Simulation summary

When tetragonal GeMg4Sn (space group P4/mmm, No. 123) is calculated with revPBE, the mixing energy relative to Mg2Ge and Mg2Sn in the Fm-3m structure is 14.81 meV/atom.